First-principles data

amorphous mixed oxide of indium, gallium and zinc in the atomic proportions 3:2:1, Ga atom (neighbours O at 1.82, 1.82, 1.85 and 1.87 Å; nearest metal Ga at 3.15 Å), defect-free, quenched sample 6 by r2SCAN ΔSCF (remark: not checked against measurements; a learned potential made the glass) -> E_B(Ga 2p) − ⟨E_B(Ga 2p, defect-free film)⟩ -0.22 eV
pseudomorphic Al0.25Ga0.75N on GaN(0001), Ga atom (bonded to 3 N at 1.97 to 2.10 Å and 1 Ga at 2.67 Å; 1.8 Å from the defect's centre; 6.4 Å into the GaN from the interface at the Ga face (0001) of GaN) at an N vacancy (charge -1; 6.2 Å into the GaN from the interface at the N face (000-1) of GaN) in a stack by r2SCAN ΔSCF on HSE06 geometries (remark: atoms' shifts narrowly missed their lab check; one small model of the interface; the alloy is an ordered stand-in) -> ΔBE(Ga 2p) vs. the interior average of defect-free GaN -0.84 eV